Computed values

formula & space group & case & method & remark & result \\
\hline
3C-SiC & F-43m & C on Si's site next to O on C's site, 3C polytype, charge +1, spin 1/2, about C3v symmetry, nucleus: Si with 4 C at 1.87 to 1.92 Å, 2.67 Å from the atom with the most spin, mean of 3 alike & DD-PBE0 on HSE06 geometries & - & net spin on the atom (in its Voronoi cell) 0.030 electrons \\
baddeleyite (zirconia) & - & Nb–Ga complex (Nb$_{\mathrm{Zr}}$–Ga$_{\mathrm{Zr}}$), charge -1, spin 1/2, about C1 symmetry, nucleus: Ga with 5 O at 1.93 to 2.09 Å, part of the defect, 3.15 Å from the atom with the most spin & r2SCAN on HSE06 geometries & - & net spin on the atom (in its Voronoi cell) 0.007 electrons \\
o-hafnium oxide & Pca2$_1$ & Ta–Sr complex (Ta$_{\mathrm{Hf}}$–Sr$_{\mathrm{Hf}}$), charge -2, spin 1/2, about C1 symmetry, nucleus: Hf with 7 O at 2.04 to 2.24 Å, 3.44 Å from the atom with the most spin & PBEsol on HSE06 geometries & the electron may be partly the host's own & net spin on the atom (in its Voronoi cell) 0.014 electrons \\
carbon & Fd$\bar{3}$m & substitutional Fe dopant (Fe$_{\mathrm{C}}$), charge +1, spin 1/2, about D2d symmetry, nucleus: Fe with 4 C at 1.75 Å, part of the defect and with the most spin & r2SCAN on HSE06 geometries & - & net spin on the atom (in its Voronoi cell) 1.076 electrons \\
zinc-blende GaAs & F-43m & O on As's site next to Te on As's site, charge +1, spin 1/2, about C1 symmetry, nucleus: Te with 4 Ga at 2.67 to 2.74 Å, part of the defect, 4.58 Å from the atom with the most spin & r2SCAN on HSE06 geometries & this charge is never the stable one & net spin on the atom (in its Voronoi cell) 0.009 electrons \\
zirconium silicate & I4$_1$/amd & vacancy–vacancy complex (Va$_{\mathrm{O}}$–Va$_{\mathrm{O}}$), charge +1, spin 1/2, about C2v symmetry, nucleus: Zr with 7 O at 2.05 to 2.25 Å, 3.7 Å from the atom with the most spin, mean of 2 alike & r2SCAN on HSE06 geometries & - & net spin on the atom (in its Voronoi cell) 0.107 electrons \\
HZO & Pc & O–Si complex (O$_{\mathrm{i}}$–Si$_{\mathrm{Hf}}$), polar orthorhombic phase, Hf and Zr in alternate (001) planes, charge -1, spin 1/2, about C1 symmetry, nucleus: Si with 6 O at 1.74 to 2.01 Å, part of the defect, 1.75 Å from the atom with the most spin & PBEsol on HSE06 geometries & this charge is never the stable one & net spin on the atom (in its Voronoi cell) 0.000 electrons \\
A-type lanthanum oxide & - & Y–Y complex (Y$_{\mathrm{La}}$–Y$_{\mathrm{La}}$), charge -1, spin 1/2, about C1 symmetry, nucleus: La with 7 O at 2.35 to 2.89 Å, with the most spin & hybrid DFT (HSE06) & the defect's images may have set the spin's place & net spin on the atom (in its Voronoi cell) 0.103 electrons; net s spin on the atom (in its PAW sphere) 0.001 electrons; net p spin on the atom (in its PAW sphere) 0.004 electrons; net d spin on the atom (in its PAW sphere) 0.045 electrons; net f spin on the atom (in its PAW sphere) 0.011 electrons \\
2H-aluminum nitride & - & Y–B complex (Y$_{\mathrm{Al}}$–B$_{\mathrm{Al}}$), charge +1, spin 1/2, about Cs symmetry, nucleus: Y with 5 N at 2.15 to 2.96 Å, part of the defect, 2.96 Å from the atom with the most spin & r2SCAN on HSE06 geometries & - & net spin on the atom (in its Voronoi cell) 0.000 electrons \\
Si2N2O & Cmc21 & C on N's site next to P on Si's site, charge +1, spin 1/2, about C1 symmetry, nucleus: Si with 1 O at 1.62 Å, 2 N at 1.71 to 1.72 Å and 1 C at 1.83 Å, 1.83 Å from the atom with the most spin, mean of 2 alike & PBEsol on HSE06 geometries & - & net spin on the atom (in its Voronoi cell) 0.008 electrons \\
rutile SnO2 & P42/mnm & F on O's site next to In on Sn's site, charge +1, spin 1/2, about Cs symmetry, nucleus: Sn with 6 O at 2.04 to 2.09 Å, 4.79 Å from the atom with the most spin, mean of 2 alike & r2SCAN on HSE06 geometries & - & net spin on the atom (in its Voronoi cell) 0.000 electrons \\
diamond cubic silicon & - & Be interstitial defect (Be$_{\mathrm{i}}$), charge +1, spin 1/2, about D3d symmetry, nucleus: Si with 4 Si at 2.35 to 2.37 Å, 4.47 Å from the atom with the most spin, mean of 6 alike & hybrid DFT (HSE06) & - & net spin on the atom (in its Voronoi cell) 0.005 electrons; net s spin on the atom (in its PAW sphere) 0.002 electrons \\
hexagonal germanium dioxide & - & Hf–F complex (Hf$_{\mathrm{Ge}}$–F$_{\mathrm{O}}$), charge 0, spin 1/2, about C1 symmetry, nucleus: Ge with 3 O at 1.75 to 1.77 Å, with the most spin & PBEsol on HSE06 geometries & this charge is never the stable one & net spin on the atom (in its Voronoi cell) 0.408 electrons \\
β-silicon nitride & - & substitutional Cd impurity at the Si site (Cd$_{\mathrm{Si}}$), charge -1, spin 1/2, about Cs symmetry, nucleus: Si with 4 N at 1.73 to 1.74 Å, 3.3 Å from the atom with the most spin, mean of 2 alike & PBEsol on HSE06 geometries & - & net spin on the atom (in its Voronoi cell) 0.001 electrons \\
diamond-cubic Ge & Fd-3m & S on Ge's site next to Si on Ge's site, at the measured lattice, charge +1, spin 1/2, about Cs symmetry, nucleus: Si with 1 S at 2.26 Å and 3 Ge at 2.39 to 2.43 Å, part of the defect, 4.2 Å from the atom with the most spin & r2SCAN on HSE06 geometries & - & net spin on the atom (in its Voronoi cell) 0.015 electrons \\
monoclinic gallium oxide & - & substitutional Ti impurity at the Ga site (Ti$_{\mathrm{Ga}}$), charge 0, spin 1/2, on the Ga site with 6 O at a mean 2.00 Å, about Cs symmetry, nucleus: Ti with 6 O at 1.96 to 2.14 Å, part of the defect and with the most spin & r2SCAN on HSE06 geometries & - & net spin on the atom (in its Voronoi cell) 0.870 electrons \\
cubic gallium phosphide & - & S–S complex (S$_{\mathrm{P}}$–S$_{\mathrm{P}}$), charge +1, spin 1/2, about C2v symmetry, nucleus: P with 4 Ga at 2.36 Å, 5.97 Å from the atom with the most spin, mean of 4 alike & PBEsol on HSE06 geometries & this charge is never the stable one & net spin on the atom (in its Voronoi cell) 0.009 electrons \\
alpha-quartz silica & - & Sn–As complex (Sn$_{\mathrm{Si}}$–As$_{\mathrm{Si}}$), charge 0, spin 1/2, about C1 symmetry, nucleus: Sn with 4 O at 1.90 to 1.93 Å, part of the defect, 3.25 Å from the atom with the most spin & r2SCAN on HSE06 geometries & this charge is never the stable one & net spin on the atom (in its Voronoi cell) 0.001 electrons \\